Relaxed structures from a DFT study of interstitial Ga near the interface of amorphous HfO2 on amorphous In3GaZn2O8

They can include metastable forms and reference structures, such as a clean host or a free molecule. Learned potentials proposed many of the starting structures, and made any amorphous part.

A periodic cell (Ga21Hf80In60O320Zn40, charge +1), relaxed in HSE06:
521
Lattice="11 11 0 -11 11 0 0 0 26.6804" pbc="T T T"
O 4.337 5.79 0.319
In 1.71 9.258 0.282
O 4.334 16.787 0.329
In 1.719 20.258 0.268
O -5.931 11.024 0.505
O 5.045 11.044 0.547
Ga 0.827 4.09 0.749
O -7.524 8.298 0.711
O 3.472 8.296 0.719
Ga 0.818 15.092 0.768
O -0.499 5.405 0.917
O -0.505 16.406 0.905
In -1.362 1.837 0.958
In -1.377 12.833 0.969
O 0.396 7.799 1.125
Zn -5.912 12.884 1.099
Zn 5.063 12.905 1.127
O 0.406 18.795 1.114
O -3.971 5.315 1.432
Zn -4.105 7.396 1.424
Zn 6.898 7.408 1.423
O -3.97 16.315 1.421
O -3.582 9.696 1.477
O 7.425 9.683 1.47
O -2.153 7.367 1.568
O -2.148 18.368 1.555
In -1.399 9.405 1.8
In -1.393 20.41 1.793
O 0.604 2.601 1.906
O 0.69 10.223 1.91
In -9.096 11.956 1.925
O 0.593 13.603 1.92
O 0.696 21.229 1.89
O 1.938 5.077 1.958
In -6.145 9.529 1.953
In 4.842 9.53 1.97
In 1.888 11.953 1.964
O 1.93 16.081 1.975
In 3.659 6.531 2.106
In 3.657 17.538 2.109
Zn 7.212 11.421 2.314
In -2.105 16.284 2.349
In -2.104 5.279 2.355
Ga 0.729 6.469 2.403
Zn -3.783 11.412 2.362
O -7.43 13.159 2.421
O 3.554 13.162 2.446
Zn -5.054 15.136 2.448
Ga 0.732 17.481 2.408
O -1.767 11.418 2.489
O 9.232 11.421 2.48
O -4.55 13.289 2.516
O 6.446 13.297 2.522
Zn 5.946 15.144 2.465
O -1.824 3.217 2.767
O -5.626 7.637 2.757
O 5.374 7.635 2.753
O -1.831 14.221 2.768
O -7.89 10.421 2.906
O 3.104 10.415 2.931
Zn 3.026 3.824 3.26
O 2.116 7.369 3.261
Zn 3.021 14.833 3.276
O 2.117 18.383 3.261
O 4.606 5.044 3.436
O 4.601 16.049 3.445
O -5.248 10.706 3.562
O 5.761 10.713 3.554
O -0.511 5.985 3.656
In 1.518 9.256 3.701
O -0.515 16.992 3.65
In 1.523 20.274 3.691
Zn -6.801 11.855 3.845
O -0.759 9.102 3.888
Zn 4.204 11.852 3.856
O -0.753 20.106 3.879
In 0.006 3.35 4.001
Zn 7.776 13.45 3.975
Zn -3.227 13.46 3.981
In 0.003 14.35 4.004
O -3.111 5.628 4.241
O -3.111 16.628 4.239
O 0.652 1.277 4.304
O 0.657 12.275 4.306
In -1.07 11.119 4.531
In 9.927 11.123 4.522
O 1.852 3.994 4.745
In -5.247 6.587 4.666
In 5.755 6.584 4.661
In -1.779 7.392 4.676
In -1.781 18.397 4.667
O 1.845 14.993 4.76
O -3.736 8.1 4.864
O 7.263 8.104 4.854
O -3.006 11.68 4.937
O 7.994 11.681 4.937
In -4.388 9.934 5.331
In 6.615 9.938 5.324
O -7.551 12.306 5.506
O 3.458 12.308 5.517
O -1.205 3.667 5.632
O -1.204 14.671 5.633
O 3.817 6.9 5.667
O -9.174 9.298 5.74
O 1.832 9.294 5.745
O -3.936 14.098 5.692
O 7.061 14.097 5.684
O 3.813 17.901 5.669
Ga -2.915 4.655 5.854
Ga -2.916 15.659 5.857
In 2.6 5.248 6.219
In 2.597 16.252 6.225
O -4.688 5.515 6.35
O -6.279 9.696 6.322
O 4.726 9.698 6.324
In -9.49 12.088 6.251
In 1.519 12.093 6.256
O -4.684 16.521 6.35
Ga -7.671 8.461 6.511
Ga 3.336 8.459 6.513
O -0.36 11.003 6.529
O 10.628 11.005 6.526
O -1.108 7.901 6.557
O -1.117 18.897 6.551
Ga -6.761 11.392 6.91
Ga 4.245 11.391 6.921
In 7.615 12.422 6.947
Zn -5.496 14.586 6.882
Zn 5.503 14.587 6.874
Zn 0.31 9.141 6.984
In -3.383 12.417 6.953
Zn 0.295 20.145 6.972
O -3.564 10.351 7.201
O 7.433 10.357 7.198
O -5.443 12.555 7.384
O 5.558 12.561 7.397
O 3.837 4.26 7.498
O -2.187 5.288 7.454
O 1.01 5.486 7.471
O 3.832 15.25 7.496
O -2.187 16.281 7.46
O 1.013 16.489 7.483
In -0.43 3.946 7.656
In -0.425 14.944 7.657
O 0.836 2.219 7.912
Ga -1.843 7.016 7.949
O -8.282 11.254 7.906
O 2.725 11.261 7.92
O 0.847 13.222 7.917
Ga -1.861 18.015 7.941
O -1.928 2.292 8.066
O -1.919 13.287 8.064
Zn -4.635 6.039 8.17
O 2.807 8.087 8.242
Zn -4.668 17.046 8.169
O 2.806 19.083 8.241
In -0.7 11.547 8.563
In 10.289 11.552 8.565
O -3.457 7.529 8.742
O 7.528 7.538 8.733
O -4.671 15.065 8.808
O 6.334 15.067 8.806
O 0.477 9.735 8.868
O 0.467 20.737 8.859
Zn 1.476 6.689 8.969
Zn 1.467 17.693 8.976
In -3.961 9.634 9.082
In 7.032 9.652 9.08
O -0.578 6.993 9.294
Zn -8.875 12.893 9.339
O -0.598 17.998 9.288
Zn -5.571 12.292 9.398
Zn 5.425 12.304 9.41
Zn 2.139 12.893 9.35
In -8.398 9.755 9.518
In 2.615 9.752 9.536
In 4.305 15.442 9.542
In 4.3 4.431 9.557
O -5.981 10.358 9.56
O 5.02 10.371 9.572
In -2.981 3.339 9.742
O -1.959 10.01 9.736
O 9.035 10.021 9.733
O -3.705 12.229 9.708
O 7.291 12.232 9.721
In -2.976 14.343 9.731
O -0.967 4.212 9.784
O -5.734 6.398 9.824
O 5.258 6.403 9.827
O -7.026 13.406 9.849
O -0.954 15.211 9.782
O 3.989 13.433 9.887
O 2.648 5.63 10.233
Ga -0.483 8.771 10.27
O 2.658 16.629 10.251
Ga -0.505 19.776 10.254
O -0.58 1.173 10.516
O -0.563 12.157 10.513
O 1.341 8.02 10.731
O -8.696 11.412 10.733
O 2.322 11.417 10.745
O 1.322 19.008 10.707
Ga -1.2 5.876 10.777
Ga -1.195 16.877 10.772
In -3.997 7.026 10.978
In 7.009 7.042 10.953
In 3.76 7.153 11.137
O -2.986 16.247 11.148
In 3.771 18.16 11.115
O 1.655 2.931 11.188
O -2.993 5.243 11.164
O -4.354 9.042 11.156
O 6.67 9.068 11.159
In -2.474 11.555 11.233
In 8.515 11.561 11.249
O 1.661 13.933 11.182
O -1.836 7.632 11.322
O -1.84 18.635 11.329
O -7.43 9.12 11.537
O 3.592 9.123 11.545
Ga -5.838 10.098 11.514
Ga 5.175 10.104 11.532
In -0.389 3.006 11.562
In -0.375 13.993 11.551
O -2.468 13.675 11.737
O -2.485 2.684 11.759
Zn 0.76 11.342 11.844
Zn -10.254 11.358 11.839
In -7.439 12.876 11.888
In 3.564 12.884 11.92
O -6.914 15.037 11.995
In 2.049 4.752 12.098
O -0.192 9.651 12.1
O 4.045 15.036 12.11
In 2.036 15.751 12.106
O -0.206 20.662 12.081
O -0.126 5.195 12.163
O -5.575 11.847 12.204
O 5.431 11.855 12.23
O -0.123 16.203 12.165
O -5.607 6.725 12.538
O 5.451 6.736 12.523
In 1.338 8.286 12.821
In 1.307 19.293 12.779
Zn -2.96 4.181 12.899
Zn -2.893 15.183 12.873
O -2.931 10.681 13.014
O 8.07 10.699 13.039
O 2.619 6.551 13.141
In -1.878 8.768 13.075
O -0.161 12.496 13.147
In -1.89 19.783 13.076
O -0.18 1.499 13.154
Ga 5.045 5.043 13.152
O 2.572 17.564 13.186
Ga 4.973 16.072 13.265
O -8.375 11.99 13.549
O 2.641 11.97 13.571
O -5.795 9.834 13.675
O 5.214 9.832 13.694
O -4.562 15.022 13.728
O 6.392 15.079 13.806
O 1.25 3.911 13.943
O -0.31 7.453 13.853
O -0.313 18.464 13.858
Zn -5.138 8.024 13.967
Zn 5.861 8.016 13.991
O 1.244 14.905 13.955
O -3.277 7.74 14.102
O 7.733 7.797 14.166
Hf -4.627 11.383 14.184
Hf 6.356 11.4 14.208
Zn -7.63 10.345 14.312
Zn 3.371 10.307 14.34
O -1.81 4.568 14.417
Hf -0.037 5.546 14.351
O -1.781 15.561 14.413
Hf -0.013 16.557 14.363
O 2.223 19.754 14.645
Hf 1.195 2.012 14.658
O 2.255 8.707 14.693
Zn -1.201 11.697 14.678
Zn 9.78 11.736 14.697
Hf 1.211 12.994 14.667
O 4.356 5.208 14.853
O 4.315 16.288 15.001
O -5.78 12.892 15.063
O 5.213 12.915 15.115
Hf 3.121 17.978 15.332
Hf 3.187 6.87 15.393
O -10.519 10.944 15.391
O 0.499 10.924 15.371
O -2.915 11.43 15.38
O 8.068 11.466 15.398
Zn -2.724 6.72 15.575
Zn -2.694 17.712 15.569
O -0.534 2.451 15.677
O -6.121 7.96 15.664
O 4.908 7.951 15.71
O -0.536 13.407 15.662
Hf -5.148 14.86 15.681
O 1.458 5.892 15.813
Hf 5.813 14.894 15.774
O 1.482 16.89 15.83
O -1.009 5.949 16.242
O -5.119 10.761 16.193
O 5.867 10.764 16.209
O -8.543 13.34 16.224
O 2.464 13.361 16.234
O -7.879 10.698 16.276
O 3.122 10.707 16.3
O -0.999 16.933 16.253
Hf -1.752 3.86 16.437
O -4.053 5.445 16.391
O -3.495 13.795 16.355
O 7.481 13.813 16.402
Hf -1.711 14.821 16.413
O -4.057 16.444 16.356
Hf -9.632 9.738 16.669
Hf 1.38 9.729 16.683
Hf -6.646 12.185 16.826
Hf 4.328 12.214 16.857
O -3.374 7.93 17.076
O 7.594 7.865 17.148
Hf -5.203 8.917 17.187
Hf 5.777 8.964 17.228
O 2.37 7.861 17.306
Hf -3.217 11.908 17.301
Hf 7.769 11.93 17.319
O -6.293 14.314 17.283
O 4.654 14.405 17.349
O 2.46 18.823 17.261
O -0.265 8.292 17.384
O -0.232 19.293 17.385
O 0.127 4.136 17.621
Hf 0.59 6.452 17.598
O 0.124 15.115 17.604
Hf 0.64 17.427 17.642
O -1.55 10.695 17.686
O 9.447 10.695 17.681
Ga 4.207 5.71 17.813
Hf 1.949 3.264 17.882
Hf 2.011 14.329 17.898
O -2.364 4.67 18.222
O -1.75 13.096 18.227
O -2.393 15.639 18.203
O -1.758 2.091 18.253
O -5.047 12.255 18.343
O 5.935 12.288 18.34
Hf -3.807 17.013 18.312
Hf -3.923 6.025 18.353
O -5.706 7.388 18.43
Hf -1.991 8.819 18.372
Hf -1.97 19.827 18.363
O 5.21 7.45 18.495
O -6.521 9.891 18.517
O -3.798 10.007 18.528
O 4.473 9.962 18.547
O 7.198 10.023 18.536
O -9.723 10.681 18.47
O 1.274 10.692 18.491
O -7.642 12.888 18.665
O 3.351 12.919 18.691
O 2.171 16.189 18.716
O 2.263 5.115 18.755
O -5.345 15.941 19.01
O 0.883 2.126 19.13
O 0.893 13.167 19.143
Hf -0.53 0.572 19.239
Hf -0.528 11.588 19.229
O 5.983 15.819 19.35
Hf -0.964 3.696 19.448
Hf -7.39 8.147 19.391
Hf -5.788 13.96 19.431
Hf -0.948 14.693 19.446
O -0.286 5.916 19.499
O -2.661 7.192 19.512
Hf 3.559 8.316 19.517
Hf 5.224 14.018 19.456
O -0.316 16.895 19.5
O -2.645 18.2 19.523
O 1.511 7.797 19.846
O 1.504 18.74 19.762
O -1.007 9.516 20.022
Hf -5.12 10.662 20.021
O -0.989 20.504 20.006
Hf 5.889 10.768 20.051
Hf -8.503 11.682 20.082
Hf 2.461 11.756 20.12
O -4.155 13.671 20.444
O 6.805 13.433 20.526
O 3.623 6.584 20.619
Hf 1.528 16.797 20.64
O -1.166 1.958 20.714
O -2.29 4.519 20.741
Hf 1.524 5.821 20.651
O -8.275 9.735 20.742
O -6.446 12.082 20.701
O 4.484 12.077 20.748
O -1.199 12.984 20.697
O -2.322 15.568 20.684
O 3.62 17.566 20.653
O 2.684 9.812 20.819
O -5.936 9.018 20.908
O 5.025 9.101 20.943
O 0.486 4.019 21.03
O -10.356 11.203 21
O 0.593 11.239 21.022
O -6.689 14.734 21.126
O 0.438 15.029 21.062
Hf -1.703 6.364 21.158
Hf 0.669 9.134 21.244
O 4.288 14.714 21.161
Hf -1.682 17.369 21.158
Hf 0.713 20.096 21.201
O -3.698 10.678 21.381
O 7.32 10.653 21.387
O -8.683 12.947 21.695
O 2.262 12.977 21.753
O 0.094 6.999 21.91
O 0.119 18.007 21.888
Hf 7.466 14.504 22.002
Hf -3.483 14.57 22.033
Hf 0.334 2.171 22.074
O -2.956 7.637 22.105
Hf 0.263 13.176 22.115
O -2.933 18.63 22.118
Hf 4.377 5.535 22.233
Hf 4.39 16.517 22.237
O -4.593 5.232 22.395
O -4.602 16.271 22.356
O 2.254 5.675 22.535
O 2.255 16.658 22.538
Hf -7.096 9.159 22.607
Hf -6.834 13.182 22.641
Hf 3.88 9.199 22.666
Hf -2.806 9.554 22.668
Hf 8.217 9.551 22.674
Hf 4.131 13.189 22.677
O -0.79 9.42 22.821
O 1.968 19.588 22.826
O -0.767 20.426 22.799
O 1.95 8.599 22.858
O -2.146 5.389 23.082
O -6.795 11.065 23.101
O -2.173 16.335 23.06
O 4.192 11.093 23.159
O -4.783 13.391 23.215
O -2.128 2.645 23.282
O -6.206 7.39 23.273
O 4.774 7.41 23.275
O 6.178 13.386 23.271
O -2.057 13.63 23.27
O 4.045 4.075 23.622
O 4.03 15.082 23.647
O 0.605 0.703 23.715
O 0.578 11.704 23.741
O 0.416 3.27 23.809
Hf -3.739 6.612 23.808
Hf 1.334 6.893 23.841
O 0.437 14.283 23.843
Hf -3.738 17.617 23.809
Hf 1.356 17.89 23.829
O -2.384 10.937 24.241
O 8.621 10.937 24.247
O -3.736 8.679 24.262
O 7.276 8.671 24.262
O -7.785 12.859 24.545
Hf -1.292 4.234 24.554
O 3.204 12.873 24.597
Hf -1.272 15.237 24.569
Hf -0.501 10.269 24.717
Hf -3.453 12.718 24.659
Hf 7.53 12.725 24.682
Hf -0.481 21.275 24.692
O -7.234 9.229 24.839
O -0.07 5.927 24.92
O 3.756 9.245 24.871
O -4.864 11.234 24.92
O -0.07 16.941 24.896
O -5.241 5.828 25.009
O 5.754 5.828 24.992
O 2.808 6.329 25.041
O 6.137 11.216 24.953
O 2.81 17.331 25.05
O 0.597 19.534 25.241
Hf 1.17 1.927 25.255
O 0.579 8.525 25.256
Hf -6.87 11.149 25.252
Hf 4.129 11.166 25.301
Hf 1.162 12.923 25.281
O -2.986 14.54 25.442
O -2.967 3.529 25.493
O -2.588 6.275 25.481
O -2.574 17.271 25.462
Hf 3.847 4.356 25.598
Hf -6.507 7.412 25.597
Hf 4.487 7.417 25.601
Hf 3.836 15.349 25.616
Hf -3.723 9.931 26.09
Hf 7.3 9.917 26.083
O -0.142 0.595 26.19
O -0.407 3.14 26.203
O -1.719 9.175 26.222
O -0.156 11.586 26.215
O -0.428 14.134 26.218
O -1.697 20.173 26.212
O 2.158 3.538 26.268
Zn -4.255 4.699 26.312
O 2.143 14.541 26.293
Zn -4.254 15.699 26.304
Hf -0.983 7.13 26.372
O -5.741 14.203 26.399
O 5.258 14.197 26.406
Hf -0.971 18.136 26.364
O -8.611 11.317 26.496
O 2.373 11.315 26.524
O -4.953 8.32 26.563
O 6.05 8.319 26.551
O -3.046 11.995 26.607
O 7.961 11.981 26.627
